Calculated properties

amorphous indium-gallium oxide (2:1 In:Ga), O atom (bonded to 2 In and 1 Ga; 3.20 Å from the defect) at interstitial H (charge +1; as a hydroxyl; nearest metals In at 2.5 Å, In at 2.6 Å, In at 2.8 Å, Ga at 2.9 Å and In at 3.0 Å)
functional: HSE06 on r2SCAN geometries
remark: such values missed their lab check; a learned potential made the glass; includes a lasting rearrangement of the glass
C_Q(¹⁷O): 3.67 MHz

diffusion of the Si self-interstitial in bulk Pnma NiSi
functional: RPBE
remark: the same calculation in r2SCAN missed its lab check; the defect's lowest form includes an antisite, and might come apart
E_m: 1.05 eV

monoclinic Hf₀.₅Zr₀.₅O₂, space group P21/c, doped with thulium (12.5% of cation sites) and containing 3.12% compensating oxygen vacancies, no applied stress, one SQS realization with cell contents Hf₁₄Zr₁₄Tm₄O₆₂
functional: PBEsol
⟨ε^S⟩, static relative permittivity: 18.8
smallest principal value of ε_r^S (static): 16.2
intermediate principal value of the clamped static dielectric tensor: 19.2
largest principal static ε_r at constant strain: 21.0

hydroxylated α-Al2O3(1-102), with 4.1 terminal OH and 4.1 bridging OH per nm², Cl atom (in ClH2Si; bonded to Si) of reacted SiH2Cl2 (split into ClH2Si (on O) and Cl (on Al)), coverage 0.82 per nm²
functional: PBEsol ΔSCF on r2SCAN+rVV10 geometries
remark: not checked against measurements; other products may be lower
E_B(Cl 2p3/2) − E_B(Cl 2p3/2, Cl bonded to Si in SiH₂Cl₂ gas): -0.58 eV

Ge(110), with one H on each top Ge atom, etch step (*Ge)(*GeH)2Ge• + XeF2(g) → (*Ge)(*GeH)2GeF + XeF(g) (the dangling bond taking F from XeF2), 1.36 nm² cell
functional: r2SCAN+rVV10
ZPE correction to the reactant adsorption energy: 0 eV

initially bare amorphous HfO₂, then with 10.0 HBr per nm² added, recoil ejection of H3O from the surface, 1.19 nm² cell at 0 K, H₃O (no covalent bonds to the surface, O 1.36 Å under the highest atom) kicked as a whole along the outward normal
functional: r2SCAN
remark: not checked against measurements; it's an ion on the surface but leaves neutral, so this includes moving an electron; a learned potential made the glass
rigid separation energy of neutral H₃O from the surface (no atoms relaxed): 5.46 eV

(101) face of α-cristobalite (SiO₂) bearing 4.9 single silanols (≡Si–OH) per square nanometre, reaction O-SiH2(NMe2)* + H2O → O-SiH2(OH)* + HNMe2 (co-reactant's ligand exchange; following O-H* + SiH2(NMe2)2 → O-SiH2(NMe2)* + HNMe2; the grafted Si is bonded to one O of the surface), computational cell spanning 1.63 nm^2
functional: HSE06-D3(BJ)//r2SCAN+rVV10 with a CCSD(T) cluster correction
remark: r2SCAN+rVV10 missed its lab check on barriers
barrier height ΔE‡ referenced to the adsorbed reactant state: 0.75 eV
ΔE‡ relative to separated reactants: 0.06 eV
ΔE‡_rev (adsorbed products → TS): 0.79 eV
overall barrier for reaction and desorption, taken as the largest uphill energy difference from any earlier to any later state: 0.75 eV

(0001) face of bare rhenium, ordered monolayer of the amine C4H11N (R-NH2 → RNH2*, R = butyl), coverage 4.36 molecules nm⁻², 2 per surface cell
functional: optB88-vdW on rev-vdW-DF2 geometries
remark: this kind of calculation missed its lab check; such changes were mostly too negative; noisy by about 0.05 eV
ΔWF upon coating: -2.79 eV

C₂H₅(ads) on NiAl(100) with Al termination
functional: rev-vdW-DF2
minimum adsorbate–surface C–Al distance: 2.01 Å
d_max(C-H) within the adsorbate: 1.11 Å
internal C-C bond length of the adsorbate: 1.53 Å

A-type lanthanum oxide, Cu substituting for La, charge +2, spin 1, about C1 symmetry, nucleus: Cu with 4 O at 1.84 to 1.88 Å and 2 La at 3.21 to 3.22 Å, part of the defect, 3.66 Å from the atom with the most spin
functional: r2SCAN on HSE06 geometries
remark: a lower, rearranged state exists
net spin within the atom's Voronoi cell: 0.003 electrons

amorphous InGaZnO4 (cooled at 3 K/ps), Zn atom (neighbours O at 1.91, 1.97 and 2.05 Å; H at 1.87 Å; nearest metal Zn at 3.12 Å; 1.87 Å from the defect) at an O vacancy holding one H (charge +1; as H on metal; the missing O was bonded to 2 In and 2 Zn; nearest metals Zn at 1.9 Å, In at 2.0 Å, Zn at 2.3 Å, In at 2.4 Å and Ga at 3.4 Å)
functional: LAK on r2SCAN geometries
remark: such values missed their lab check; a learned potential made the glass
QCC C_Q for Zn-67: -26.0 MHz
η_Q: 0.41

monoclinic zirconia in P2₁/c, Si–O complex (Si_Zr–Oᵢ), charge +1, spin 1/2, about C1 symmetry, nucleus: Zr with 7 O at 2.06 to 2.25 Å, 3.01 Å from the atom with the most spin
functional: DD-PBE0 on HSE06 geometries
remark: the sign means little, as η is near 1
C_Q(⁹¹Zr): -25.1 MHz

shorted capacitor of wurtzite Al0.67Sc0.33N (0001) on Pt(111) and under Zr-ended ZrN(111), 8 cation planes thick, ordered alloy with zigzag chains of the rarer cation, fcc Pt and rock-salt ZrN strained to fit the film, abrupt single-domain model, polarized toward the top interface, at the interface that the polarization points toward
functional: r2SCAN+rVV10
remark: not checked against measurements
area-normalised count of contacts from film nitrogen to electrode zirconium: 10.9 per nm²
d_min(N_film–Zr_electrode): 2.76 Å
average N(film)–Zr(electrode) bond length: 2.79 Å
area-normalised count of contacts from film aluminum to electrode zirconium: 21.7 per nm²
d_min(Al_film–Zr_electrode): 2.93 Å
average Al(film)–Zr(electrode) bond length: 2.94 Å

4H-silicon carbide in P6₃mc, Mg substituting for Si neighboring vanadium substituting for Si, 4H polytype, charge +1, spin 1, on the hexagonal site of Si and the quasi-cubic site of Si, about Cs symmetry, nucleus: Si with 4 C at 1.85 to 1.88 Å, 1.85 Å from the atom with the most spin, mean of 2 alike
functional: r2SCAN on HSE06 geometries
net spin within the atom's Voronoi cell: 0.002 electrons

iPrOH adsorbed on GaN(0001), with NH2 on three in four of the top Ga atoms and NH3 on the rest, molecular adsorption, coverage 0.95 nm⁻²
functional: r2SCAN+rVV10
remark: the slab has an unscreened polarization field
net charge of the adsorbed species by Bader partitioning: -0.05 e
adsorption-induced vacuum level shift: 0.06 eV

clean (111) surface of copper, band of the C-C stretch of CH bonded to two C and Ru (the higher in wavenumber of 2 such; 2 modes per cell) at the reacting site after the step RuCp2 → Ru(C5H5)* + C5H5*, slab model with a cell area of 0.9 nm²
functional: rev-vdW-DF2
remark: not checked against measurements; the product may have lower forms
IR intensity per cell from the dynamic dipole normal to the surface: 0.0 km/mol

MgF2(110), ligand transfer F* + AlCl(CH3)2 → CH3* + AlFCl(CH3), which hands CH3 to a top Mg atom (originally bonded to 5 F; already with 1 CH3 in place of as many F), 1.58 nm² cell
functional: RPBE//r2SCAN+rVV10
remark: r2SCAN+rVV10 missed its lab check on barriers; no saddle was found; the ligand ends on another atom
intrinsic barrier from the adsorbed state: 1.98 eV

silicon, substitutional Zn
functional: DD-RSH-CAM
remark: a charge may not be stable; a further charge may be stable
lowest stable net charge: -2 e

copper dialuminide in I4/mcm, C16 phase, under uniaxial tensile stress along [100]
functional: RPBE
σ_true (tension, ε = 1%): 1.40 GPa
σ_true (tension, ε = 2.5%): 3.48 GPa
σ_true (tension, ε = 5%): 6.32 GPa
σ_true (tension, ε = 7.5%): 9.13 GPa
σ_true (tension, ε = 8.8%): 9.47 GPa
σ_true (tension, ε = 10%): 10.0 GPa

β-Si3N4(0001) with 6.0 OH and 6.0 NH per nm², etch step (*N)Si(OH)3 + H2O(g) → *NH + Si(OH)4(g) (H2O breaking the last Si-N back bond; once the site has reacted with 2 H2O), 1.50 nm² cell
functional: HSE06-D3(BJ)//r2SCAN+rVV10 with a ωB97M-V cluster correction
remark: not checked against measurements; the reference surface relaxed to a lower form; the surface is metastable, as it has a lower form
ΔE_ads prior to reaction (< 0 when bound): -0.60 eV
overall reaction energy (isolated reactants to isolated products): 0.00 eV
energy of reaction from infinitely separated reactants to surface-bound products prior to desorption: -1.12 eV
desorption energy of the gas-phase product: 1.13 eV

the reaction CHCHO* → CHCO* + H* on Rh(100)
functional: RPBE//rev-vdW-DF2
activation energy from the adsorbed reactant: 0.58 eV

reaction Mo(C6H6)2* + O* → Mo(C6H6)* + cyclo[CH(O)CHCHCHCHCH]* on Mo(321)
functional: harmonic transition-state theory on optB88-vdW//rev-vdW-DF2
remark: the same calculation in rev-vdW-DF2 missed its lab check on barriers; an adsorbate's ring lies on the surface, and has nearly left its metal; the barrier may be far too high, as the path may not begin at the reactant's lowest pose; only an estimate, as no saddle converged
common logarithm of the rate constant of the forward reaction in s⁻¹ per site, at 200 °C and unit coverages: -12.9
common logarithm of the rate constant of the forward reaction in s⁻¹ per site, at 300 °C and unit coverages: -8.3
common logarithm of the rate constant of the forward reaction in s⁻¹ per site, at 400 °C and unit coverages: -5.0

cadmium telluride, tellurium divacancy (v_Te–v_Te), lowest formation energy configuration for each q
functional: HSE06
remark: the pair may not be bound; not checked against measurements
lowest principal elastic dipole moment at charge +4 and E_F = E_v (positive sign: defect expands the lattice): 20.9 eV
intermediate principal value of the elastic dipole tensor (positive = expansive) for charge state +4, Fermi level at the VBM: 21.7 eV
P_max(q = +4, E_F = E_VBM), largest eigenvalue of the elastic dipole tensor (positive = expansion): 21.8 eV

niobium trialuminide in I4/mmm, N trapped at a vacancy of Al, energetically most favorable Al site, N adjacent to 3 Al and 2 Nb
functional: PBEsol on rescaled r2SCAN geometries
remark: not checked against measurements
vacancy trapping energy of interstitial nitrogen neglecting zero-point energy (positive when trapping is favorable): 1.31 eV
vacancy trap binding energy for the nitrogen interstitial (attraction positive, r2SCAN ZPVE included): 1.31 eV

amorphous In2O3, O atom (bonded to 4 In; 3.12 Å from the defect) at an O vacancy holding two H (charge +2; as one H on metal and a hydroxyl; the missing O was bonded to 4 In; nearest metals In at 2.0 Å, In at 2.3 Å, In at 2.4 Å, In at 2.9 Å and In at 4.0 Å)
functional: r2SCAN
remark: such values missed their lab check; a learned potential made the glass
C_Q(¹⁷O): 3.35 MHz
η_Q: 0.37

Si–Ge oxidation by HO₂⁻(aq) in SiGe modeled as the Si(OH)₂F-GeH₃ cluster, 1 M etchant, +3 explicit H2O, multi-step oxidation
functional: PBE0-D3(BJ)/SMD//B3LYP-D4
remark: this method missed its lab check; the change with temperature is unreliable; the vibrations don't confirm a saddle; ωB97M-V's barriers for Ge and SiGe are far above those from measured etch rates
log10 of the Eyring rate constant per bond (s⁻¹) at 80 °C and 1 M etchant: 7.4

(001)-oriented polar orthorhombic Hf₀.₅Zr₀.₅O₂ (space group Pca2_1) between short-circuited titanium-terminated TiN(111) electrodes, 8 cation planes thick, ordered alloy, rock-salt TiN strained to fit the film, abrupt single-domain model, polarization counted from cubic fluorite, polarized from bottom to top, with one O vacancy between cation planes 5 and 6 from the bottom, on a site that is threefold in the bulk, one per 79 Å², neutral cell
functional: LDA on r2SCAN+rVV10 geometries
remark: not checked against measurements; the film became distorted at an interface
defect formation energy of the vacancy (chemical potential from O₂ at 0 K, no correction applied): 6.73 eV

NH₃* decomposition to NH₂* + H* over Ir(211) in the presence of coadsorbed ethylcyclopentadienyl (EtCp) at 1.6 nm⁻², periodic surface cell of 1.82 square nanometres
functional: r2SCAN+rVV10//rev-vdW-DF2
remark: the same calculation in rev-vdW-DF2 missed its lab check on clean surfaces' barriers
activation energy from the adsorbed reactant: 0.95 eV
reverse activation energy relative to the separately adsorbed products: 1.81 eV

amorphous gallium-zinc oxide (1:5 Ga:Zn), Zn atom (with a share of the trapped electrons; neighbours O at 1.96, 1.97 and 2.04 Å; nearest metal Zn at 2.51 Å; 1.63 Å from the defect) at an O vacancy (charge 0; the missing O was bonded to 1 Ga and 3 Zn; nearest metals Zn at 1.5 Å, Zn at 1.6 Å, Zn at 1.6 Å, Ga at 2.6 Å and Zn at 3.2 Å)
functional: r2SCAN
remark: such values missed their lab check; a learned potential made the glass; the sign means little, as η is near 1
QCC C_Q for Zn-67: -13.7 MHz
η_Q: 0.95

the reaction CH3CHCH2* → CH3CHCH* + H* on Si-terminated CoSi2(111) precovered with 16.1 Si per nm², 1.12 nm² cell
functional: harmonic transition-state theory on optB88-vdW//rev-vdW-DF2
remark: the same calculation in rev-vdW-DF2 missed its lab check on clean surfaces' barriers; the barrier may be too high, as the path starts above the reactants' lowest state
log10 of the forward rate constant in s⁻¹ at 200 °C: -2.0
log10 of the forward rate constant in s⁻¹ at 300 °C: 0.9
log10 of the forward rate constant in s⁻¹ at 400 °C: 2.9
log10 k_b (s⁻¹ per site, unit coverages) at 300 °C: 0.6
log10 of the fraction of gas-phase collisions with the surface that lead to reaction at 300 °C: -6.9

monoclinic-phase HfO₂(001) capacitor with TaN(001) electrodes, Ta atom (bonded to 1 H at 1.91 Å, 5 N at 2.08 to 2.48 Å and 1 Ta at 2.84 Å; bonded to the added H; in the electrode's outer plane) at interstitial H (1.8 Å into the monoclinic HfO2(001) from the electrode's outer plane) in a stack
functional: PBEsol ΔSCF on r2SCAN geometries
remark: atoms' shifts narrowly missed their lab check; one small model of the interface; the stack has a lower, rebuilt form
Ta 4f chemical shift with respect to TaF₅ vapour (solid's binding energy from the Fermi level, vapour's from the vacuum level): -11.47 eV
Ta 4f XPS peak shift on the binding-energy scale, measured from the mean position inside the defect-free electrode: 0.04 eV
initial-state component of the Ta 4f binding-energy shift, referenced to the average peak position inside the electrode in the defect-free structure: -0.03 eV
contribution of final-state effects to the tantalum 4f XPS shift from the mean peak position inside the electrode of the defect-free system: 0.07 eV

GeO₂/Ge(001), Ge atom (bonded to 3 Ge at 2.48 to 2.54 Å; 4.7 Å from the defect's centre; 2.1 Å into the Ge from the interface) at interstitial H (charge -1; 5.0 Å into the Ge from the interface) in a stack
functional: r2SCAN ΔSCF on HSE06 geometries
remark: atoms' shifts narrowly missed their lab check; one small model of the interface
ΔBE (Ge 2p, same atom, with defect minus without): -0.82 eV